First-principles data

Zn2OCl2 (P-3m1, no. 164) was studied in HSE06+D3, where its lowest optical-branch frequency at the BZ center (negative for an imaginary mode) equals -63.88 cm-1. Sr2CaRuSe6 (I4/m, no. 87) was studied in r2SCAN, where its lowest optical-branch frequency at the BZ center (negative for an imaginary mode) equals -84.04 cm-1. Within N12, CuSc2AsS2 (I-4m2, no. 119) is found to have a lowest optical-branch frequency at the BZ center (negative for an imaginary mode) of 31.26 cm-1. Within SevenNet-l3i5 (machine-learned potential), BiInO2S (P4mm, no. 99) is found to have a lowest optical-branch frequency at the BZ center (negative for an imaginary mode) of 75.24 cm-1. φ-AgIn2 (I4/mcm) (-1.5% biaxial strain in the (110) plane) was studied in HSE06, where its lowest optical-branch frequency at the BZ center (negative for an imaginary mode) equals 50.95 cm-1. Sc3Se2O2 (C2/m) was studied in SevenNet-l3i5 (machine-learned potential), where its lowest optical-branch frequency at the BZ center (negative for an imaginary mode) equals -83.32 cm-1. Within PBEsol, KLiTe (P-6m2, no. 187) is found to have a lowest optical-branch frequency at the BZ center (negative for an imaginary mode) of 92.27 cm-1, a mean clamped-ion dielectric constant of 4.404, a static refractive index n(0) averaged over directions of 2.099 and a birefringence Δn (n_e − n_o) of -0.073. RbLaO2 (P6_3/mmc, no. 194) was studied in MACE-MPA-0 (machine-learned potential), where its lowest optical-branch frequency at the BZ center (negative for an imaginary mode) equals 37.18 cm-1. cobalt disilicide (I4/mcm, no. 140) was studied in GFN1-xTB (tight binding), where its lowest optical-branch frequency at the BZ center (negative for an imaginary mode) equals 82.46 cm-1. gallium(III) arsenate (I-4, no. 82) was studied in r2SCAN, where its lowest optical-branch frequency at the BZ center (negative for an imaginary mode) equals 137.6 cm-1. LuIrCoIn (F-43m, no. 216) was studied in HSE06, where its lowest optical-branch frequency at the BZ center (negative for an imaginary mode) equals 152.4 cm-1. Within HSE06, Ni2In3 (P-3m1, no. 164) is found to have a lowest optical-branch frequency at the BZ center (negative for an imaginary mode) of 110.0 cm-1. Within vdW-DF3-opt1, ZnIn2Se4 (P-42m) is found to have a lowest optical-branch frequency at the BZ center (negative for an imaginary mode) of 52.24 cm-1. Within PBEsol, InNiF6 (R-3) (remark: doubtful) is found to have a lowest optical-branch frequency at the BZ center (negative for an imaginary mode) of -53.62 cm-1. Within HSE06, Mn2CoB2 (Cmmm, no. 65) is found to have a lowest optical-branch frequency at the BZ center (negative for an imaginary mode) of 209.9 cm-1. Within SevenNet-0 (machine-learned potential), MgZn3Se2Te2 (P3m1) (-3.6% biaxial strain in the (0001) plane) is found to have a lowest optical-branch frequency at the BZ center (negative for an imaginary mode) of 21.33 cm-1. rock-salt GaTe (Fm-3m) (+4.5% shear strain between [001] and [110]) was studied in PET-MAD-S 1.6 (machine-learned potential), where its lowest optical-branch frequency at the BZ center (negative for an imaginary mode) equals 61.22 cm-1. Within PET-OMAD-S (machine-learned potential), TiWVC3 (P3m1, no. 156) ((10-10) biaxial strain, ε = +0.5%) is found to have a lowest optical-branch frequency at the BZ center (negative for an imaginary mode) of 99.84 cm-1. Rh4AgLi (Pmmm, no. 47) (shear strain of +2.4% between the [010] and [001] directions) was studied in r2SCAN, where its lowest optical-branch frequency at the BZ center (negative for an imaginary mode) equals 73.68 cm-1. Within optB86b-vdW, HfS (I41md) is found to have a lowest optical-branch frequency at the BZ center (negative for an imaginary mode) of 124.7 cm-1. Na2LaTlI6 (R3, no. 146) (at a pressure of 1 GPa) was studied in r2SCAN, where its lowest optical-branch frequency at the BZ center (negative for an imaginary mode) equals 26.51 cm-1, its mean clamped-ion dielectric constant equals 3.940, its static refractive index n(0) averaged over directions equals 1.985 and its birefringence Δn (n_e − n_o) equals -0.005. Within PET-MAD-S 1.6 (machine-learned potential), HgInAlTe4 (I-4, no. 82) is found to have a lowest optical-branch frequency at the BZ center (negative for an imaginary mode) of 40.55 cm-1. Ti3Os (Immm, no. 71) was studied in PBEsol, where its lowest optical-branch frequency at the BZ center (negative for an imaginary mode) equals 152.5 cm-1. RbLi2P (R-3m, no. 166) was studied in PBEsol, where its lowest optical-branch frequency at the BZ center (negative for an imaginary mode) equals 53.36 cm-1, its Tr(κ_L)/3 at 300 K equals 2.544 W/(m K), its lattice thermal conductivity perpendicular to the c axis at 300 K equals 3.376 W/(m K), its c-axis component of the lattice thermal conductivity tensor at 300 K equals 0.880 W/(m K) and its directionally averaged lattice thermal conductivity at 300 K without isotope scattering equals 2.600 W/(m K).